Sr2Ir2CuSi3 (space group Amm2) / r2SCAN / average partial charge on strontium by Bader partitioning: 1.36 e / average partial charge on iridium by Bader partitioning: -1.39 e / average partial charge on copper by Bader partitioning: -0.51 e / average partial charge on silicon by Bader partitioning: 0.19 e
ScZr2 (space group C2/m) / r2SCAN / average partial charge on scandium by Bader partitioning: 1.03 e / average partial charge on zirconium by Bader partitioning: -0.51 e
Pd6Te (space group R-3m) / r2SCAN / average partial charge on palladium by Bader partitioning: -0.07 e / average partial charge on tellurium by Bader partitioning: 0.44 e
C26H36N2O10Zn (space group C2) / r²SCAN+rVV10 / average partial charge on nitrogen by Bader partitioning: -1.11 e / average partial charge on hydrogen by Bader partitioning: 0.16 e / average partial charge on zinc by Bader partitioning: 1.40 e / average partial charge on carbon by Bader partitioning: 0.30 e / average partial charge on oxygen by Bader partitioning: -1.26 e
ZnGa<sub>12</sub>Al<sub>6</sub> (space group R-3, no. 148) / r2SCAN / average partial charge on zinc by Bader partitioning: 0.04 e / average partial charge on gallium by Bader partitioning: -0.45 e / average partial charge on aluminum by Bader partitioning: 0.89 e
Ag(IO<sub>3</sub>)<sub>2</sub> (space group P2<sub>1</sub>, no. 4) / r2SCAN / average partial charge on silver by Bader partitioning: 1.13 e / average partial charge on iodine by Bader partitioning: 2.69 e / average partial charge on oxygen by Bader partitioning: -1.09 e
C<sub>12</sub>H<sub>16</sub>Cl<sub>6</sub>N<sub>2</sub>O<sub>3</sub> (space group P2/c, no. 13) / r²SCAN+rVV10 / average partial charge on carbon by Bader partitioning: 0.11 e / average partial charge on hydrogen by Bader partitioning: 0.45 e / average partial charge on oxygen by Bader partitioning: -1.24 e / average partial charge on nitrogen by Bader partitioning: -1.21 e / average partial charge on chlorine by Bader partitioning: -0.40 e
CaPdAl (space group Pbcm, no. 57) / r2SCAN / average partial charge on calcium by Bader partitioning: 1.34 e / average partial charge on palladium by Bader partitioning: -2.34 e / average partial charge on aluminum by Bader partitioning: 1.00 e
Ag3O4 (space group P21/c) / r2SCAN / average partial charge on silver by Bader partitioning: 1.14 e / average partial charge on oxygen by Bader partitioning: -0.86 e
KYSiS<sub>4</sub> (space group P2<sub>1</sub>, no. 4) / r2SCAN / average partial charge on potassium by Bader partitioning: 0.86 e / average partial charge on yttrium by Bader partitioning: 2.06 e / average partial charge on silicon by Bader partitioning: 2.72 e / average partial charge on sulfur by Bader partitioning: -1.41 e
TiTaGaN (space group P-6m2) / r2SCAN / average partial charge on titanium by Bader partitioning: 1.44 e / average partial charge on tantalum by Bader partitioning: 1.17 e / average partial charge on gallium by Bader partitioning: -0.77 e / average partial charge on nitrogen by Bader partitioning: -1.84 e
ULiNa2S4 (space group P2/m, monoclinic) / r2SCAN / average partial charge on sodium by Bader partitioning: 0.86 e / average partial charge on lithium by Bader partitioning: 0.91 e / average partial charge on uranium by Bader partitioning: 2.18 e / average partial charge on sulfur by Bader partitioning: -1.20 e
C<sub>9</sub>H<sub>5</sub>ClCrO<sub>3</sub> (space group P2<sub>1</sub>2<sub>1</sub>2<sub>1</sub>, no. 19) / r²SCAN+rVV10 / average partial charge on chromium by Bader partitioning: 1.18 e / average partial charge on hydrogen by Bader partitioning: 0.13 e / average partial charge on carbon by Bader partitioning: 0.23 e / average partial charge on oxygen by Bader partitioning: -1.23 e / average partial charge on chlorine by Bader partitioning: -0.19 e
PtRu2(NH3)10Cl10 (space group C2/m) / r²SCAN+rVV10 / average partial charge on platinum by Bader partitioning: 1.08 e / average partial charge on ruthenium by Bader partitioning: 1.36 e / average partial charge on nitrogen by Bader partitioning: -1.13 e / average partial charge on hydrogen by Bader partitioning: 0.43 e / average partial charge on chlorine by Bader partitioning: -0.54 e
La6As2P3Se (space group C2/m) / r²SCAN+rVV10 / average partial charge on lanthanum by Bader partitioning: 1.68 e / average partial charge on arsenic by Bader partitioning: -1.70 e / average partial charge on phosphorus by Bader partitioning: -1.77 e / average partial charge on selenium by Bader partitioning: -1.38 e
EuNb2O6 (space group Pnma) / r2SCAN / average partial charge on europium by Bader partitioning: 1.83 e / average partial charge on niobium by Bader partitioning: 2.82 e / average partial charge on oxygen by Bader partitioning: -1.25 e
MgAu<sub>5</sub>Zn<sub>4</sub> (space group P4/mmm, no. 123) / r2SCAN / average partial charge on magnesium by Bader partitioning: 1.63 e / average partial charge on gold by Bader partitioning: -0.82 e / average partial charge on zinc by Bader partitioning: 0.62 e
NpBi (neptunium bismuthide) (space group Fm-3m, no. 225) / r²SCAN+rVV10 / average partial charge on neptunium by Bader partitioning: 1.45 e / average partial charge on bismuth by Bader partitioning: -1.45 e
Tl<sub>3</sub>YSc<sub>2</sub>Se<sub>6</sub> (space group C2/m, no. 12) / r²SCAN+rVV10 / average partial charge on thallium by Bader partitioning: 0.57 e / average partial charge on yttrium by Bader partitioning: 1.95 e / average partial charge on scandium by Bader partitioning: 1.81 e / average partial charge on selenium by Bader partitioning: -1.21 e
K4(O2)6Br (space group Im-3) / r2SCAN / average partial charge on potassium by Bader partitioning: 0.88 e / average partial charge on bromine by Bader partitioning: -0.82 e / average partial charge on oxygen by Bader partitioning: -0.23 e
BaRh<sub>3</sub>Si<sub>6</sub> (space group Cmcm, no. 63) / r2SCAN / average partial charge on barium by Bader partitioning: 1.21 e / average partial charge on rhodium by Bader partitioning: -1.17 e / average partial charge on silicon by Bader partitioning: 0.38 e
Mg<sub>2</sub>Co<sub>3</sub>Ni (space group R-3m, no. 166) / r2SCAN / average partial charge on magnesium by Bader partitioning: 1.58 e / average partial charge on cobalt by Bader partitioning: -0.73 e / average partial charge on nickel by Bader partitioning: -0.98 e
Ba2AgGa2 (space group C2/m) / r2SCAN / average partial charge on barium by Bader partitioning: 1.18 e / average partial charge on silver by Bader partitioning: -0.70 e / average partial charge on gallium by Bader partitioning: -0.83 e
AgTi<sub>2</sub>Te<sub>4</sub> (space group P-1, no. 2) / r²SCAN+rVV10 / average partial charge on silver by Bader partitioning: 0.22 e / average partial charge on titanium by Bader partitioning: 1.45 e / average partial charge on tellurium by Bader partitioning: -0.78 e
TlSbCl<sub>6</sub> (space group C2/c, no. 15) / r²SCAN+rVV10 / average partial charge on thallium by Bader partitioning: 0.82 e / average partial charge on antimony by Bader partitioning: 2.35 e / average partial charge on chlorine by Bader partitioning: -0.53 e
SOBr<sub>2</sub> (space group Pca2<sub>1</sub>, no. 29) / r²SCAN+rVV10 / average partial charge on sulfur by Bader partitioning: 1.52 e / average partial charge on bromine by Bader partitioning: -0.14 e / average partial charge on oxygen by Bader partitioning: -1.23 e
Ca<sub>2</sub>AgGa<sub>7</sub> (space group P-4m2, no. 115) / r2SCAN / average partial charge on calcium by Bader partitioning: 1.41 e / average partial charge on silver by Bader partitioning: -0.54 e / average partial charge on gallium by Bader partitioning: -0.33 e
Sr<sub>2</sub>CaSn<sub>5</sub> (space group Cmcm, no. 63) / r2SCAN / average partial charge on strontium by Bader partitioning: 1.33 e / average partial charge on calcium by Bader partitioning: 1.38 e / average partial charge on tin by Bader partitioning: -0.81 e
Sr<sub>3</sub>Co<sub>2</sub>CmO<sub>8</sub> (space group Cm, no. 8) / r²SCAN+U / average partial charge on strontium by Bader partitioning: 1.59 e / average partial charge on cobalt by Bader partitioning: 1.59 e / average Bader charge of Cm: 2.09 e / average partial charge on oxygen by Bader partitioning: -1.25 e
Y<sub>2</sub>(SeO<sub>3</sub>)<sub>3</sub> (yttrium selenite) (space group P-1, no. 2) / r2SCAN / average partial charge on yttrium by Bader partitioning: 2.34 e / average partial charge on selenium by Bader partitioning: 2.09 e / average partial charge on oxygen by Bader partitioning: -1.22 e
CmBr<sub>2</sub>F (space group R3m, no. 160) / r²SCAN+rVV10 / average Bader charge of Cm: 2.10 e / average partial charge on bromine by Bader partitioning: -0.65 e / average partial charge on fluorine by Bader partitioning: -0.81 e
TlAg<sub>3</sub>Br<sub>2</sub>Cl<sub>6</sub> (space group C2/m, no. 12) / r²SCAN+rVV10 / average partial charge on thallium by Bader partitioning: 1.36 e / average partial charge on silver by Bader partitioning: 0.73 e / average partial charge on bromine by Bader partitioning: -0.31 e / average partial charge on chlorine by Bader partitioning: -0.49 e